When a two-dimensional (2D) nanosheet of VPtS$_2$Se$_2$ [C2/m] (1-layer slab) is calculated with DFT (LDA), the computed band gap is 0.00 eV.

We ran HSE12 on Nb2Ru6B [Fm-3m] and found that its computed band gap is 0.00 eV.

When a sheet of AuAsTe [Pca21] (1 layer) is calculated with r²SCAN+D3(BJ), the computed band gap is 0.83 eV.

When a (100)-oriented MgPt$_5$Ag$_2$ surface [I4/mmm] (slab thickness = 7.9 Å) is calculated with r²SCAN+SOC, the computed band gap is 0.00 eV.

When a (010)-oriented CuAlSSe surface [Cc] (slab thickness = 15.3 Å) is calculated with HLE16, the computed band gap is 2.63 eV.

We ran DFT (r2SCAN) on the (100) surface of Cu8Al [I4/mmm] (7.6 Å film) and found that its computed band gap is 0.00 eV.

We ran N12 on Ca2PdO4 [Fd-3m] and found that its computed band gap is 0.00 eV.

We ran hybrid DFT (HSE06) on the (010) surface of Sc2Se3 [P21/m] (13.3 Å film) and found that its computed band gap is 2.08 eV. Measurements on bulk Sc2Se3 (Fddd) find a band gap of 2.13 eV.

We ran HSE06+D3(BJ) on Re2S3Se [P-1] and found that its computed band gap is 1.63 eV.

When Y$_2$ScGa$_6$ [P6/mmm] is calculated with hybrid DFT (HSE06), the computed band gap is 0.00 eV.

We ran hybrid DFT (HSE06) on CdInPS [R3m] and found that its computed band gap is 1.56 eV.

We ran HSEsol on a (010)-oriented BaMo$_2$F$_8$ surface [Immm] (slab thickness = 8.3 Å) (remark: not the ground state) and found that its computed band gap is 3.35 eV.

We ran DFT (r2SCAN) on Ag$_6$BiSbS$_4$Se$_4$ [P1] (remark: doubtful: the gap is so narrow that the bands may be crossed or inverted) and found that its computed band gap is 0.03 eV.

When Mg$_6$PtAg$_2$ [P-3m1] is calculated with hybrid DFT (HSE06), the computed band gap is 0.00 eV.

When PdNi$_2$B [Cmcm] is calculated with DFT (PBEsol), the computed band gap is 0.00 eV.

When a (11-20)-oriented Mg$_2$STe surface [R3m] (slab thickness = 10.6 Å) is calculated with hybrid DFT (HSE06), the computed band gap is 3.06 eV.

We ran hybrid DFT (HSE06) on a (100)-oriented Sr$_2$As surface [I4/mmm] (slab thickness = 9.5 Å) and found that its computed band gap is 0.00 eV.

When a (11-20)-oriented IrCu$_3$ surface [R-3m] (slab thickness = 7.8 Å) is calculated with hybrid DFT (HSE06), the computed band gap is 0.00 eV.

When ZrCoGe [Pnma] is calculated with WC, the computed band gap is 0.00 eV.

We ran DFT (r2SCAN) on a (101)-oriented Ti$_4$MoN$_4$ surface [I4/m] (slab thickness = 10.7 Å) and found that its computed band gap is 0.00 eV.

When a (100)-oriented Pb$_2$CdS$_3$ surface [Imm2] (slab thickness = 8.4 Å) is calculated with hybrid DFT (HSE06), the computed band gap is 1.94 eV.

We ran DFT (r2SCAN) on a (10-10)-oriented Mg$_6$Pt$_2$Ag surface [P-3m1] (slab thickness = 8.0 Å) and found that its computed band gap is 0.00 eV.

We ran hybrid DFT (HSE06) on a (10-10)-oriented GdAgSi surface [P-62m] (slab thickness = 12.1 Å) and found that its computed band gap is 0.00 eV.

We ran hybrid DFT (HSE06) on Ni$_7$PdCu$_4$Sn$_4$ [Pmmm] and found that its computed band gap is 0.00 eV.